Computed values

Cd1 Mg1 Se2 [R3̄m], fixed MgZnSe₂ cell by DFT-PBEsol (remark: doubtful) -> hole effective mass (harmonic mean over directions) 0.560 m₀